{"compound": "Ti3CrIr2", "space_group": "P4/mmm", "method": "r2SCAN meta-GGA", "quadrupole coupling size (Ir) [MHz]": 254, "highest NQR line (Ir) [MHz]": 127}
{"compound": "AuCu", "space_group": "No. 12", "method": "r2SCAN meta-GGA", "quadrupole coupling size (Au) [MHz]": 81.4, "highest NQR line (Au) [MHz]": 42.6}